Computed values

wurtzite Al0.83Sc0.17N with 12.5% Gd on the cation sublattice (unstressed single-domain crystal, disorder represented by a single Al34Sc8Gd6N48 quasirandom cell) was studied in r²SCAN+rVV10 (remark: not checked against measurements), where its elastic stiffness coefficient c11 (Voigt notation) equals 284 GPa, its elastic stiffness coefficient c12 (Voigt notation) equals 145 GPa, its elastic stiffness coefficient c13 (Voigt notation) equals 124 GPa, its elastic stiffness coefficient c33 (Voigt notation) equals 236 GPa and its elastic stiffness coefficient c44 (Voigt notation) equals 91 GPa. Lu-doped polar orthorhombic ZrO2 (Pca2₁) with Lu on 12.5% of cation sites and charge-compensating vacancies on 3.12% of O sites (at zero stress, single quasirandom Zr28Lu4O62 supercell without domain walls, tensor axes: 1 long axis, 3 along P (P = 0 in fluorite)) was studied in r²SCAN (remark: not checked against measurements), where its elastic stiffness coefficient c11 (Voigt notation) equals 330 GPa, its elastic stiffness coefficient c22 (Voigt notation) equals 382 GPa, its elastic stiffness coefficient c33 (Voigt notation) equals 374 GPa, its elastic stiffness coefficient c23 (Voigt notation) equals 130 GPa, its elastic stiffness coefficient c13 (Voigt notation) equals 101 GPa and its elastic stiffness coefficient c12 (Voigt notation) equals 135 GPa. Within GGA-PBEsol, wurtzite AlN with 8.33% Y on the cation sublattice, the Y atoms filling neighboring basal planes in turn (Al44Y4N48 supercell, zero stress, monodomain) (remark: not checked against measurements) is found to have an elastic stiffness coefficient c11 (Voigt notation) of 332 GPa, an elastic stiffness coefficient c12 (Voigt notation) of 130 GPa, an elastic stiffness coefficient c13 (Voigt notation) of 114 GPa, an elastic stiffness coefficient c33 (Voigt notation) of 306 GPa and an elastic stiffness coefficient c44 (Voigt notation) of 90 GPa. Mg-doped polar orthorhombic ZrO2 (Pca2₁) with Mg on 3.12% of cation sites and charge-compensating vacancies on 1.56% of O sites ((001) thin film under +3% epitaxial strain, equal biaxial, one Zr31MgO63 SQS supercell, single-domain, Cartesian 1 along the longest lattice vector of the polar cell, 3 along +P with fluorite as the zero of polarization) was studied in GGA-PBEsol (remark: not checked against measurements), where its elastic stiffness coefficient c11 (Voigt notation) equals 162 GPa, its elastic stiffness coefficient c22 (Voigt notation) equals 315 GPa, its elastic stiffness coefficient c33 (Voigt notation) equals 314 GPa, its elastic stiffness coefficient c23 (Voigt notation) equals 96 GPa, its elastic stiffness coefficient c13 (Voigt notation) equals 50 GPa and its elastic stiffness coefficient c12 (Voigt notation) equals 30 GPa. wz-AlN:Zn,Ti with 8.33% Zn and 8.33% Ti as percentages of all cation sites ((0001) film, biaxial strain ε = 0%, one Al40Zn4Ti4N48 quasirandom cell, no domain walls) was studied in LDA (remark: not checked against measurements), where its elastic stiffness coefficient c11 (Voigt notation) equals 365 GPa, its elastic stiffness coefficient c12 (Voigt notation) equals 149 GPa, its elastic stiffness coefficient c13 (Voigt notation) equals 123 GPa, its elastic stiffness coefficient c33 (Voigt notation) equals 318 GPa and its elastic stiffness coefficient c44 (Voigt notation) equals 104 GPa. polar orthorhombic (Pca21) ZrO2 with Sc on 3.12% of the cation sites and F on 1.56% of the anion sites (at zero stress, single quasirandom Zr31ScO63F supercell without domain walls, tensor axes: 1 long axis, 3 along P (P = 0 in fluorite)) was studied in HSE (remark: not checked against measurements), where its elastic stiffness coefficient c11 (Voigt notation) equals 350 GPa, its elastic stiffness coefficient c22 (Voigt notation) equals 400 GPa, its elastic stiffness coefficient c33 (Voigt notation) equals 394 GPa, its elastic stiffness coefficient c23 (Voigt notation) equals 130 GPa, its elastic stiffness coefficient c13 (Voigt notation) equals 99 GPa and its elastic stiffness coefficient c12 (Voigt notation) equals 133 GPa. Within GGA-PBEsol, wurtzite AlN with 8.33% Ga on the cation sublattice (unstressed single-domain crystal, disorder represented by a single Al44Ga4N48 quasirandom cell) (remark: not checked against measurements) is found to have an elastic stiffness coefficient c11 (Voigt notation) of 375 GPa, an elastic stiffness coefficient c12 (Voigt notation) of 135 GPa, an elastic stiffness coefficient c13 (Voigt notation) of 105 GPa, an elastic stiffness coefficient c33 (Voigt notation) of 360 GPa and an elastic stiffness coefficient c44 (Voigt notation) of 109 GPa. wz-Al0.67Sc0.33N:Mg,Si with 8.33% Mg and 8.33% Si as percentages of all cation sites (unstressed single-domain crystal, disorder represented by a single Al24Sc16Si4Mg4N48 quasirandom cell) was studied in HSE (remark: not checked against measurements), where its elastic stiffness coefficient c11 (Voigt notation) equals 300 GPa, its elastic stiffness coefficient c12 (Voigt notation) equals 143 GPa, its elastic stiffness coefficient c13 (Voigt notation) equals 130 GPa, its elastic stiffness coefficient c33 (Voigt notation) equals 192 GPa and its elastic stiffness coefficient c44 (Voigt notation) equals 100 GPa.